We ran transition-state theory on HSE06-D3(BJ)//r2SCAN+rVV10 on PH3 adsorbed on dried amorphous SiO2, with strained, exposed Si and 1.4 free OH per nm² (1.45 nm² cell) (remark: not checked against measurements; one patch of a glass that a learned potential made; the slab has a lower form) and found that its Ea(molecular desorption, 250 °C) in the Arrhenius rate law is 0.58 eV, its log10(k_des/s⁻¹) for molecular desorption at 150 °C is 8.6, its log10(k_des/s⁻¹) for molecular desorption at 250 °C is 9.9, its log10(k_des/s⁻¹) for molecular desorption at 350 °C is 10.8 and its log10(k_des/s⁻¹) for molecular desorption at 450 °C is 11.5.
When an O atom (bonded to 2 In and 1 Ga; 2.89 Å from the defect) at an O vacancy holding one H (charge +1; as H on metal; the missing O was bonded to 2 Ga and 1 Zn; nearest metals Ga at 1.8 Å, Zn at 2.0 Å, Ga at 2.8 Å, In at 2.9 Å and In at 3.4 Å) in amorphous InGaZnO4 is calculated with DFT-r2SCAN (remark: such values missed their lab check; a learned potential made the glass; includes a lasting rearrangement of the glass), the ¹⁷O quadrupolar coupling constant C_Q is -5.21 MHz and the EFG tensor asymmetry is 0.73.